According to GGA-PBEsol, tetragonal intermetallic MoCu3Al2 in No. 123 has a frequency of the lowest Γ-point optical mode (negative values denote imaginary frequencies) of 112.2 cm⁻¹.

At the r²SCAN level, TaW in Cmme shows a bulk modulus B of 254 GPa.

At the r²SCAN level, trigonal AgAlSe2 (silver aluminum selenide) in No. 156 shows a mass per unit volume of 5.678 g/cm^3, an average nearest-neighbour interatomic distance of 2.550 Å, a cell parameter a of 3.723 Å, a c of 7.135 Å and a mean radius of the first coordination shell around the selenium site of 2.633 Å. In the lab, AgAlSe2 (chalcopyrite, I-42d) shows a density of 5.07 g/cm³ (X-ray).

According to evGW0@r2SCAN, orthorhombic sodium zinc oxide Na2ZnO2 in No. 72 has a calculated lowest direct bandgap of 3.825 eV.

At the LDA level, cubic intermetallic CaMgZnAl in No. 216 shows a bulk modulus B of 51 GPa.

According to HSE, orthorhombic Ca2Au4ZnGaIn2 in No. 21 (on the lattice of Ba2Au4ZnGaIn2) has a DOS near E_F (about ±0.2 eV) of 0.457 states/eV per atom.

At the PET-OMAD-S (machine-learned potential) level, orthorhombic intermetallic BaCaPbBi in No. 47 shows a ΔE_f of -0.65 eV atom⁻¹.

According to HSE, tetragonal Lu3ScS4F4 in No. 107 has a maximum phonon frequency at Γ (simulation cell) of 402.6 cm⁻¹ and a mixing energy relative to ScSF and LuSF in the P4/nmm structure of 10.89 meV/atom.